DFT results

Task: estimate the GGA-PBEsol result for VWIrRh₅ (space group Amm2).
Answer: average volume per atom 13.6 Å³ per atom

Q: What does HSE give for MgZn2CdSSeTe2 (space group P1)?
A: The calculated bandgap energy is 2.29 eV.

Task: estimate the OFR2 result for Cu2CdTiSe2Te2 (space group Fmm2).
Answer: calculated bandgap energy 0.34 eV

Q: What does GGA-PBEsol give for a (010) slab of Pb₃Sn₂SeTe₄ (space group Imm2) (12.6 Å slab)?
A: The ionization potential is 4.30 eV.